DFT results

free-standing (111) slab of polar orthorhombic (Pca21) Hf0.5Zr0.5O2 with 5 cation layers, polarization along the c axis, alternating Hf/Zr layers, NH2⁻ added to the positive side and H⁺ to the negative side, 1 of each per 45 Å² surface cell by r2SCAN+rVV10 (remark: not checked against measurements) => average M–OH distance for OH bridging 2 metal centers on the P− side 2.20 Å, average Bader charge of OH coordinated to 2 cations on the negatively polarized surface -0.71 e
freestanding (111)-oriented nonpolar Pbcn ZrO2 thin film with a thickness of 5 cation layers, Miller indices referred to a 5.0 × 5.6 × 5.2 Å cell, 4 H2O adsorbed per 48 Å² surface cell on each side by r2SCAN+rVV10 (remark: not checked against measurements; the Pbcn crystal isn't quite a minimum) => avg. M–OH bond length (surface OH, bound to 2 cations) 2.18 Å, mean QTAIM charge of surface OH with 2 nearest-neighbour cations -0.70 e, average Bader charge of surface H2O not bonded to any cation -0.01 e, mean H2O–cation bond distance for surface H2O with 1 cation neighbour 2.32 Å, average q_Bader of surface H2O bound to 1 cation 0.01 e
free-standing (111) slab of polar orthorhombic (Pca21) HfO2 with 5 cation layers, polar axis along c, 1 H2O adsorbed on each surface and 1 H⁺ transferred from the positive to the negative surface per 45 Å² cell by r2SCAN+rVV10 (remark: not checked against measurements) => average M–OH distance for OH bridging 2 metal centers on the P− side 2.14 Å, average Bader charge of OH coordinated to 2 cations on the negatively polarized surface -0.69 e